First-principles data

crystal	system	method	remark	result
bare anatase TiO2(101)	Si atom (bonded to 2 H and 2 Cl) of intact adsorbed SiH2Cl2, coverage 0.86 per nm²	HSE06 ΔSCF on r2SCAN+rVV10 geometries	its lab check passed, but had no case like this; at best metastable, as a reacted form is lower	core-level Si 2p3/2 binding energy (from the vacuum level of the adsorbate-free surface, calibrated to one measured line) 108.47 eV
bare 4H-SiC(11-20)	surface Si atom (bonded to H and 3 C; level with the adsorbate-free surface's top heavy atom) beside reacted SiH4 (split into SiH3 (on C) and H (on Si)), adsorbed at an areal density of 0.93/nm²	HSE06 ΔSCF on r2SCAN+rVV10 geometries	its lab check passed, but had no case like this; other products may be lower	core-level Si 2p3/2 binding energy (from the vacuum level of the adsorbate-free surface, calibrated to one measured line) 105.39 eV; core-level Si 2p3/2 binding-energy shift (relative to the substrate's own line) -0.17 eV
clean C54-TiSi2(001) slab	surface Si atom (bonded to Si and 4 Ti, and to Mo of the adsorbate; level with the adsorbate-free surface's top heavy atom; one of 2 alike) beside reacted MoCl5 (split into Cl3Mo (on Si and Ti) and 2 × Cl (on Ti)), adsorbed at an areal density of 0.64/nm²	RPBE ΔSCF on r2SCAN+rVV10 geometries	its lab check passed, but had no case like this; the thin slab distorts; the surface is metastable, as it has a lower form; may be in another magnetic state; other products may be lower	core-level Si 2p3/2 binding energy (from the Fermi level, calibrated to one measured line) 98.95 eV; core-level Si 2p3/2 binding-energy shift (relative to the substrate's own line) -0.12 eV
pristine CoSi2(111) terminated by a complete Si–Co–Si triple layer	surface Si atom (bonded to Co, and to 2 Cl and P of the adsorbate; 1.1 Å above the adsorbate-free surface's top heavy atom) beside reacted PCl3 (split into P (on Co and Si), 2 × Cl (on Si) and Cl (on Co and Si)), adsorbed at an areal density of 0.91/nm²	PBEsol ΔSCF on r2SCAN+rVV10 geometries	its lab check passed, but had no case like this; other products may be lower	core-level Si 2p3/2 binding energy (from the Fermi level, calibrated to one measured line) 100.77 eV; core-level Si 2p3/2 binding-energy shift (relative to the substrate's own line) 1.19 eV
fluorinated monoclinic HfO2(001) surface with 7.6 bridging F atoms per nm²	Si atom (bonded to 4 H) of intact adsorbed SiH4, adsorbed at an areal density of 0.95/nm²	HSE06 ΔSCF on r2SCAN+rVV10 geometries	its lab check passed, but had no case like this; one of several forms of this termination; the surface is metastable, as it has a lower form	core-level Si 2p3/2 binding energy (from the vacuum level of the adsorbate-free surface, calibrated to one measured line) 106.88 eV
bare α-quartz SiO2(0001), closed by siloxane bridges	surface Si atom (bonded to 4 O, and to N of the adsorbate; 0.1 Å above the adsorbate-free surface's top heavy atom) beside the adsorbed product of the step Hf(NEtMe)4 → Hf(NEtMe)3* + NEtMe*, coverage 0.70 per nm²	HSE06 ΔSCF on r2SCAN+rVV10 geometries	its lab check passed, but had no case like this; the product may have lower forms	core-level Si 2p3/2 binding energy (from the vacuum level of the adsorbate-free surface, calibrated to one measured line) 108.47 eV; core-level Si 2p3/2 binding-energy shift (relative to the substrate's own line) -0.57 eV
dimerized (100) surface of Si0.5Ge0.5 with (2×1) periodicity and one hydrogen atom adsorbed on each dimer atom	surface Si atom (bonded to Si and 2 Ge, and to Si of the adsorbate; level with the adsorbate-free surface's top heavy atom) beside the adsorbed product of the step Si-H* + SiH3(NiPr2) → Si-SiH3* + HNiPr2, adsorbed at an areal density of 0.82/nm²	PBEsol ΔSCF on r2SCAN+rVV10 geometries	its lab check passed, but had no case like this; one random arrangement of the alloy; the product may have lower forms	core-level Si 2p3/2 binding energy (from the vacuum level of the adsorbate-free surface, calibrated to one measured line) 104.10 eV; core-level Si 2p3/2 binding-energy shift (relative to the substrate's own line) 0.02 eV
pristine Mo(110)	Si atom (bonded to 2 H and 2 N, and to 4 Mo of the surface) of intact adsorbed SiH2(NEt2)2, adsorbed at an areal density of 0.65/nm²	PBEsol ΔSCF on r2SCAN+rVV10 geometries	its lab check passed, but had no case like this; at best metastable, as a reacted form is lower	core-level Si 2p3/2 binding energy (from the Fermi level, calibrated to one measured line) 100.67 eV